r²SCAN+rVV10//rev-vdW-DF2 gives the surface reaction SiH3Cl* → SiH3* + Cl* over PtSi(011), Si-terminated, axes b < a < c, with a preadsorbed F density of 5.1 per nm² (slab area 1.58 × 10⁻¹⁴ cm² per cell) (remark: not checked against measurements; the surface itself rearranges; the layer rearranges into a higher form than its reference, and a lower one may exist) a ΔE_r (each adsorbed species calculated separately) of 0.09 eV.
harmonic transition-state theory on rev-vdW-DF2 gives the surface reaction CH3NCH2_ads → CH3NCH_ads + H_ads on RuAl(110), Al/Ru termination (remark: this method missed its lab check on barriers) a lg(k_rev/s⁻¹) at 300 °C, site-normalised, unit coverages of 7.2 and a base-10 logarithm of the reactive sticking coefficient at 300 °C of 0.0.